Calculated properties

PBEsol gives the band of the umbrella of CH3 bonded to Si (3 modes per cell) at the reacting site after the step O-H* + SiMe3(OEt) → O-SiMe3* + EtOH on a-SiO<sub>2</sub> surface at a coverage of 4.1 OH/nm² (computational cell 1.5 nm² in area) (remark: not checked against measurements; one small patch, and a learned potential made the glass; the product may have lower forms; rough, from few k-points) a sum of the two in-plane components of the infrared intensity per cell of 91 km/mol.
PBEsol gives the band of the rock of SiH3 bonded to Si (2 modes per cell) at the reacting site after the step Si2H6(g) → Si2H5* + H* (at two bonded surface atoms (bare Si and bare Si)) on H/Si(110) (H-capped everywhere but the reacting site) (computational cell 1.3 nm² in area) (remark: not checked against measurements; the product may have lower forms; rough, from few k-points) a sum of the two in-plane components of the infrared intensity per cell of 35 km/mol.